| formula | space group | method | net moment [μB/atom] |
|---|---|---|---|
| Os$_3$Tc | P6$_3$/mmc, hexagonal | DFT-r2SCAN | 0.00 |
| AuF$_5$Hg | P$\bar{1}$, triclinic | optB86b-vdW | 0.00 |
| InTe | R3m | DFT-r2SCAN | 0.00 |
| dolomite-type C$_2$MgO$_6$Sr | - | DFT-r2SCAN | 0.00 |